| crystal | symmetry | theory | result |
|---|---|---|---|
| monoclinic ordered CdHgSi<sub>0.5</sub>Ge<sub>0.5</sub>Se<sub>4</sub> | C2, #5 | HSE06 hybrid DFT | average distance from Ge to its 4 nearest neighbors 2.373 Å; average distance from Si to its 4 nearest neighbors 2.292 Å |
| triclinic ordered PtSn<sub>0.75</sub>Ge<sub>0.25</sub>Se | P1, #1 | HSE06 hybrid DFT | average distance from Ge to its 4 nearest neighbors 2.524 Å |